scandium trialuminide in Pm-3m, No. 221, V_Sc–Ar complex by RPBE on rescaled r2SCAN geometries (remark: not checked against measurements; the small cell strains the interstitial, raising its energy) -> log10 of the vacancy concentration per host atom required to trap 50% of the Ar at 100 °C -49.5, log10 of the vacancy concentration per host atom required to trap 50% of the Ar at 400 °C -27.1, log10 of the vacancy concentration per host atom required to trap 50% of the Ar at 800 °C -16.7
copper in Fm-3m, No. 225, bound vacancy–argon pair by r2SCAN meta-GGA (remark: not checked against measurements; the small cell strains the interstitial, raising its energy) -> log10 of the vacancy concentration per host atom required to trap 50% of the Ar at 100 °C -57.2, log10 of the vacancy concentration per host atom required to trap 50% of the Ar at 400 °C -31.3, log10 of the vacancy concentration per host atom required to trap 50% of the Ar at 800 °C -19.2